Calculated properties

an m-HfO2 (-111) slab in vacuum (P21/c, 5 cation layers) (after adsorption of 1 HF per 44 Å² on each of the two surfaces) was studied in r²SCAN+rVV10 (remark: not checked against measurements; sensitive to the arrangement of H), where its mean bond length of F bound to 1 cation (at the face with the higher vacuum level) equals 1.97 Å, its mean Bader charge of F bound to 1 cation (at the face with the higher vacuum level) equals -0.74 e, its ⟨M–O⟩ bond length of 3-coordinated O at the higher-vacuum-level termination equals 2.12 angstrom, its average Bader charge of O bonded to 3 cations at the surface with the higher vacuum level equals -1.32 e, its ⟨M–O⟩ bond length of 4-coordinated O at the higher-vacuum-level termination equals 2.17 angstrom and its average Bader charge of O bonded to 4 cations at the surface with the higher vacuum level equals -1.35 e. Within r²SCAN+rVV10, a free-standing ZrO2 slab (parent phase: polar orthorhombic Pca21, orientation: (010), cation layers: 6) (polarization along c, fluorine substituted for oxygen 2:1 on both surfaces, 2 O replaced per surface per 27 Å² cell) (remark: not checked against measurements; it may have no barrier to the lower form; only metastable) is found to have a mean bond length of F bound to 1 cation (at the face with the higher vacuum level) of 1.88 Å, a mean Bader charge of F bound to 1 cation (at the face with the higher vacuum level) of -0.65 e, a ⟨M–F⟩ bond length of 2-coordinated F at the higher-vacuum-level termination of 2.14 angstrom, an average Bader charge of F bonded to 2 cations at the surface with the higher vacuum level of -0.75 e, a ⟨M–O⟩ bond length of 4-coordinated O at the higher-vacuum-level termination of 2.18 angstrom and an average Bader charge of O bonded to 4 cations at the surface with the higher vacuum level of -1.35 e. a free-standing Hf0.5Zr0.5O2 slab (parent phase: polar orthorhombic Pca21, orientation: (111), cation layers: 5) (polar axis along c, alternating Hf and Zr planes, 4 HF adsorbed per 45 Å² surface cell on each side) was studied in r²SCAN+rVV10 (remark: not checked against measurements), where its mean bond length of F bound to 1 cation (at the polarization's negative face) equals 1.96 Å, its mean Bader charge of F bound to 1 cation (at the polarization's negative face) equals -0.73 e, its average bond length d_avg of F coordinated to 2 metal atoms at the surface with negative polarization charge equals 2.12 angstrom, its mean QTAIM charge of F coordinated by 2 cations at the negative-polarization surface equals -0.76 e, its average bond length d_avg of O coordinated to 3 metal atoms at the surface with negative polarization charge equals 2.10 angstrom and its mean QTAIM charge of O coordinated by 3 cations at the negative-polarization surface equals -1.31 e. a free-standing (100) film of 8 cation layers cut from anatase (I41/amd) TiO2 (2×1 cell, with 4 × (O replaced by 2 F) on each face per 72 Å² cell) was studied in r²SCAN+rVV10 (remark: not checked against measurements), where its mean F–cation distance for F atoms bonded to 1 cation at the surface equals 1.74 angstrom, its mean QTAIM charge of surface fluorine bonded to 1 cation equals -0.56 e, its average bond length of 2-fold coordinated surface F equals 1.98 angstrom, its average Bader charge of 2-fold coordinated surface F equals -0.70 e, its average bond length of 3-fold coordinated surface O equals 1.94 angstrom and its average Bader charge of 3-fold coordinated surface O equals -1.16 e.